Computed values

We ran r²SCAN+rVV10 on a substrate-free film of 16 cation layers cut parallel to (11-20) from a wurtzite-type GaN crystal (P63mc) (without adsorbed species) (remark: not checked against measurements) and found that its surface stress f along the 5.19 Å cell axis (f > 0 for tension) is -0.90 N/m, its surface stress σ_s perpendicular to the 5.19 Å cell vector (negative if compressive) is -0.85 N/m and its absolute shear surface stress along the 5.19 Å lattice vector is 0.01 N/m.